Simulation summary

| Crystal | Space group | Case | Theory | Remark | Initial-state Ge 2p BE shift vs. the perfect crystal (avg. of 2 atoms, 1.9 Å from defect center) [eV] | Defect-induced change in the 2p binding energy of one germanium atom 2.2 Å from the center of the defect (initial-state model, relative to the perfect crystal) [eV] | Defect-induced change in the 1s binding energy of one oxygen atom 2.4 Å from the center of the defect (initial-state model, relative to the perfect crystal) [eV] | Initial-state O 1s BE shift vs. the perfect crystal (avg. of 4 atoms, 2.6 Å from defect center) [eV] | Initial-state O 1s BE shift vs. the perfect crystal (avg. of 4 atoms, 2.7 Å from defect center) [eV] | Initial-state O 1s BE shift vs. the perfect crystal (avg. of 2 atoms, 2.9 Å from defect center) [eV] |
|---|---|---|---|---|---|---|---|---|---|---|
| rutile germanium oxide | P4₂/mnm | complex of an O vacancy and interstitial H, charge +1 | r²SCAN | such values missed their lab check; the H fills the vacancy | 0.58 | 0.62 | 0.57 | 0.44 | 0.56 | 0.36 |